Simulation summary

crystal	space group	case	method	remark	result
PdSnSe$_{2}$	R-3m	(11-20) surface plane, 5.9 Å thick layer	DFT-HSE06	doubtful: it includes the strain energy of another functional's geometry	surface energy 0.31 J/m2
ThOsSi$_{3}$	I4mm	-	MS-PBEl	-	density of states within about 0.2 eV of the Fermi level 0.355 states/eV per atom
Cs$_{2}$IrOCl$_{5}$	Cmcm	(001) surface plane, 4.3 Å thick layer	DFT (LDA)	-	ionization energy 5.96 eV
Ga4SbAs3	Cm	-	DFT-PBEsol	-	energy of mixing from GaAs and GaSb in the P63mc structure 25.61 meV/atom
Bi$_{2}$IBr$_{5}$	P1	-	r2SCAN+D3(BJ)	-	density 5.281 g/cm³; mean distance to the nearest neighbour 2.891 Å; lattice constant a 7.186 Å; lattice constant b 7.241 Å; lattice constant c 7.733 Å; mean distance from Br to its 2 nearest neighbours 2.885 Å
MoRu$_{4}$Al$_{3}$	P4/mmm	neutral aluminum vacancy (site 2 of 3), supercell of 32 atoms	DFT-PBEsol	-	density of states within about 0.4 eV of the Fermi level 0.577 states/eV per atom
GaBiO$_{4}$	Cmmm	(010) surface plane, 10.1 Å thick layer	DFT-r2SCAN	-	electron affinity 7.44 eV
NbPd$_{6}$Cu	P4/mmm	neutral copper on the niobium site, 32-atom supercell, referenced to the pure elements	DFT-r2SCAN	-	formation energy 2.06 eV
Ga5Al3N8	R3m	B substituting for Ga (site 4 of 5), 20% B	HSE12	-	calculated widest gap near the Fermi level 3.959 eV; calculated gap between filled and empty levels 3.959 eV
IrCo4Pt	P-3m1	-	DFT-HSE06	-	density of states within about 0.2 eV of the Fermi level 0.446 states/eV per atom; spin polarisation near the Fermi level -48.53 %; largest spin moment on one atom 2.129 μB
ScIrAu$_{2}$	P4/mmm	hafnium dopant on a scandium site, substitution level 1/8	r2SCAN+SOC	doubtful: it includes the strain energy of another functional's geometry	substitution energy 0.45 eV
Cu$_{2}$HgI$_{4}$	P-42m	aluminum dopant on a mercury site, substitution level 1/4	r2SCAN+D4	-	substitution energy -0.08 eV
GaTaO$_{4}$	C2/m	(110) surface plane, 7.2 Å thick layer	DFT-HSE06	-	ionization energy 8.14 eV
Au$_{2}$Al	-	thin (001)-oriented layer, thickness of about 11 Å, with substitution of the outermost Au by Zn	DFT-HSE06	-	calculated band gap 0.00 eV
HfPtPd2	Cmcm	-	DFT-r2SCAN	-	density of states within about 0.2 eV of the Fermi level 0.253 states/eV per atom
Mn$_{4}$Co$_{3}$Ni	I4/mmm	(100) surface plane, 8.0 Å thick layer	DFT-HSE06	-	density of states within about 0.2 eV of the Fermi level 0.286 states/eV per atom; spin polarisation near the Fermi level -10.17 %; largest spin moment on one atom 3.961 μB
ZrTiS2Se2	P2/m	-	TPSS	-	density of states within about 0.4 eV of the Fermi level 0.186 states/eV per atom
CaIr2Sn2	P4/nmm	(110) surface, 4.4 Å film	DFT-r2SCAN	doubtful	density of states within about 0.2 eV of the Fermi level 0.423 states/eV per atom
TaNb$_{4}$Si$_{3}$	C2/c	gallium dopant on a silicon site (next to 8 Nb and 2 Si), substitution level 1/12	DFT-r2SCAN	-	lattice constant a 11.26 Å; lattice constant b 10.04 Å; lattice constant c 5.101 Å; mean distance from the doped site to its 10 nearest neighbours 2.665 Å; change in volume per atom 0.474 %
MnS$_{6}$F$_{2}$	C2/m	freestanding sheet, 1-layer slab	SOGGA	not the ground state	net magnetic moment 0.56 μB/atom
Cs$_{2}$MnBr$_{6}$	Fm-3m	-	HISS	-	calculated band gap 1.45 eV
Ru$_{3}$Pt$_{2}$Ni	P3m1	(11-20) surface plane, 6.8 Å thick layer	DFT-HSE06	-	density of states within about 0.2 eV of the Fermi level 0.780 states/eV per atom
LaCuO$_{3}$	Ama2	(010) surface plane, 12.7 Å thick layer	r2SCAN+rVV10	-	calculated smallest direct gap 1.144 eV
Fe$_{7}$Co	I4/mmm	(100) surface plane, 9.9 Å thick layer	DFT-PBEsol	-	net magnetic moment 2.36 μB/atom